DFT results

Formula; Symmetry; System; Method; Remark; Result
BaCu2TiS4; I222; at 3 GPa; DFT (PBEsol); -; hole eff. mass (directional harmonic avg.) 0.269 m_0
MnPdP; No. 59; ↑↑ spin arrangement; DFT-LDA; -; magnetization M 0.59 μ_B/atom
HfV4C5; No. 166; -; SevenNet-l3i5 (machine-learned potential); without LO-TO splitting; maximum zone-center phonon frequency (no LO-TO splitting) 685 cm-1
MnTe3; P21/m; -; rev-vdW-DF2; -; mean distance between the manganese site and the 8 closest atoms 2.833 angstrom